DFT results

Cl⁻-induced In–O bond scission in the In2O3 model cluster In(OH)2(H2O)-OIn(OH)2(H2O) in water (3 additional explicit waters, etchant concentration 1 mol/L, via initial coordination of the entering group to the metal) was studied in PBE0-D3(BJ)/SMD//B3LYP-D4 (remark: this method missed its lab check; the metal has fewer neighbors than in many solids, so may react far more easily than its film; the metal may hold too few waters; ωB97M-V's barriers on metals are below measured ones; forms with a further bridge, which can be much lower, were left out), where its Gibbs energy barrier at 25 °C (largest rise from the reactants or any minimum reached first) equals 34.7 kJ/mol and its log10 of the Eyring rate per bond in s⁻¹ (25 °C, 1 mol/L of etchant) equals 6.7.